Crystal; Symmetry; Theory; Remark; Maximum zone-center phonon frequency (no LO-TO splitting) [cm⁻¹]
YbFeIn5; P4/mmm; MACE-MPA-0 (machine-learned potential); "not the ground state; without LO-TO splitting"; 165
Zr2MoGe2Si4; C222; PET-OMat-S (machine-learned potential); without LO-TO splitting; 338
SrCoCuZn; R3m, no. 160; PBEsol; without LO-TO splitting; 261
NbGa12; Im-3, no. 204; PET-OMat-S (machine-learned potential); without LO-TO splitting; 189
FePt6Hg; P4/mmm, no. 123; SevenNet-l3i5 (machine-learned potential); without LO-TO splitting; 201
Ni8N; P42/mnm, no. 136; PBEsol; without LO-TO splitting; 673
K2AlGaS4; C2, no. 5; PBEsol; without LO-TO splitting; 484
Sr2ZrNbO6; C2/m, no. 12; SevenNet-0 (machine-learned potential); without LO-TO splitting; 673